Calculated properties

Q: What does DD-RSH-CAM give for Ir on Al's site in YAG (Y3Al5O12) in Ia-3d (on the 16a site with 6 O neighbours at a mean 1.92 Å)?
A: The d_min(Ir–O), q = 0 is 2.05 Å, the displacement of Ir from the lattice site in charge state 0 is 0.00 Å, the d_min(Ir–O), q = -1 is 2.10 Å, the displacement of Ir from the lattice site in charge state -1 is 0.00 Å, the d_min(Ir–O), q = -4 is 2.00 Å and the displacement of Ir from the lattice site in charge state -4 is 1.20 Å.

Task: estimate the r²SCAN result for Ir on the Be site (Ir_{Be}) in wurtzite BeO.
Answer: d_min(Ir–O), q = -1 1.98 Å, displacement of Ir from the lattice site in charge state -1 0.31 Å, d_min(Ir–O), q = -2 1.97 Å, displacement of Ir from the lattice site in charge state -2 0.63 Å, d_min(Ir–O), q = -3 2.00 Å and displacement of Ir from the lattice site in charge state -3 0.54 Å